First-principles data

Within SevenNet-l3i5 (machine-learned potential), a neutral tantalum-on-zirconium antisite in hexagonal TaZrN2 (space group P-6m2) (pure-element reservoirs, 36-atom supercell) is found to have a defect formation energy of 1.3 eV.
Within GGA-PBEsol, a neutral vacant oxygen site (next to 1 Mg and 3 Zn) in orthorhombic ZnMgO2 (space group Ima2) (pure-element reservoirs, 32-atom supercell) is found to have a defect formation energy of 4.3 eV.
Within GGA-PBE, a neutral Hf vacancy in HfTa2C3 (space group P-3m1) (24-atom cell, from the pure elements) is found to have a defect formation energy of 6.0 eV.
Within GGA-PBE, a neutral silicon-on-germanium antisite in rhombohedral SiGe (space group R-3m) (silicon-rich, 64 atoms/cell) (remark: doubtful: it includes the strain energy of another functional's geometry) is found to have a defect formation energy of 0.0 eV.
A neutral C vacancy in 2H-SiC (space group P63mc) (36-atom cell, Si-rich) was studied in SCAN (remark: doubtful: it includes the strain energy of another functional's geometry), where its defect formation energy equals 4.8 eV.
A neutral vacant silicon site (site 2 of 3) in monoclinic Ti4Si3Ge (space group P2/m) (pure-element reservoirs, 32-atom supercell) was studied in GGA-PBEsol, where its defect formation energy equals 2.4 eV.
A neutral aluminum-on-gold antisite in tetragonal Al4CuAu (space group I422) (pure-element reservoirs, 24-atom supercell) was studied in GGA-PBEsol, where its defect formation energy equals 1.0 eV.
Within PET-OMat-S (machine-learned potential), a neutral vacant barium site in hexagonal SrBa3 (space group P63/mmc) (strontium-rich, 24 atoms/cell) is found to have a defect formation energy of 0.8 eV.
Within LDA, a neutral vacant sulfur site in hexagonal Nb4C2PS (space group P-6m2) (32-atom supercell at +2.4% equibiaxial strain parallel to (0001), pure elements as reservoirs) (remark: doubtful: it includes the strain energy of another functional's geometry) is found to have a defect formation energy of 3.5 eV.
Within GGA-PBE, a neutral vacant copper site in pyrite copper disulfide (sulfur-rich, 24 atoms/cell) is found to have a defect formation energy of 0.6 eV.
The neutral lithium interstitial in trigonal Zn5MgO6 (space group P3m1) (pure-element reservoirs, 36-atom supercell) was studied in MACE-MPA-0 (machine-learned potential), where its defect formation energy equals -0.1 eV.
A neutral Te vacancy in rock-salt PbTe (space group Fm-3m) (32-atom cell, Te-rich) was studied in GGA-PBEsol (remark: doubtful), where its defect formation energy equals 2.1 eV.
Within GGA-PBEsol, a neutral vacant zirconium site in rhombohedral ZrHfC2 (space group R-3m) (pure-element reservoirs, 28-atom supercell) is found to have a defect formation energy of 9.5 eV.
The neutral nitrogen interstitial in cattierite (cobalt disulfide) (cobalt-rich, 24 atoms/cell) was studied in PET-OMat-S (machine-learned potential), where its defect formation energy equals 3.2 eV.
Within SevenNet-l3i5 (machine-learned potential), a neutral O vacancy (site 5 of 6) in HfZr3O8 (space group Amm2) (24-atom cell, from the pure elements) is found to have a defect formation energy of 6.3 eV.
A neutral vanadium interstitial in monoclinic VZrSe4 (space group Pc) (pure-element reservoirs, 24-atom supercell) was studied in GGA-PBEsol, where its defect formation energy equals -0.6 eV.
Within LAK, a neutral tin-on-hafnium antisite in orthorhombic SnHfO4 (space group Cmmm) (pure-element reservoirs, 24-atom supercell) (remark: doubtful: it includes the strain energy of another functional's geometry) is found to have a defect formation energy of 6.0 eV.
A neutral vacant silicon site in tetragonal SiGe7 (space group P-42m) (Ge-rich chemical potentials, 32 atoms per supercell, biaxial ε_∥ = -1.5% in (001)) was studied in GGA-PBEsol (remark: doubtful: it includes the strain energy of another functional's geometry), where its defect formation energy equals 2.1 eV.
The neutral copper interstitial in monoclinic SiGe5N8 (space group Pm) (pure-element reservoirs, 28-atom supercell) was studied in WC (remark: doubtful: it includes the strain energy of another functional's geometry), where its defect formation energy equals 3.2 eV.
A neutral vacant arsenic site (site 2 of 2) in trigonal Pd2As (space group P31m) (arsenic-rich, 27 atoms/cell) was studied in revTPSS (remark: doubtful: it includes the strain energy of another functional's geometry), where its defect formation energy equals 1.1 eV.
A neutral vacant palladium site in pyrite palladium diselenide (palladium-rich, 24 atoms/cell) was studied in LDA (remark: doubtful: it includes the strain energy of another functional's geometry), where its defect formation energy equals 0.9 eV.
Within PET-OMat-S (machine-learned potential), a neutral vacant niobium site in hexagonal Ga3Nb2Hf3 (space group P63/mcm) (pure-element reservoirs, 32-atom supercell) is found to have a defect formation energy of 2.6 eV.
Within MACE-MPA-0 (machine-learned potential), a neutral Si vacancy (site 1 of 4) in TaSi4C5 (space group P3m1) (40-atom cell, from the pure elements) is found to have a defect formation energy of 6.3 eV.
The neutral hydrogen interstitial in orthorhombic Mo2TaTiSi8 (space group C222) (pure-element reservoirs, 24-atom supercell) was studied in revTPSS (remark: doubtful: it includes the strain energy of another functional's geometry), where its defect formation energy equals 1.2 eV.